Ta4SbS7 (space group C2/m), near pair by HSE03+SOC (remark: doubtful: it includes the strain energy of another functional's geometry) => defect–defect interaction energy (negative if attractive) -0.709 eV